First-principles data

We ran BKS (force field) on SiO2 (silica) [P213, #198] (+1.2% uniaxial strain along [110]) and found that its energy relative to the unstrained cell is 0.429 meV/atom and its uniaxial stress, positive in tension is 0.860 GPa.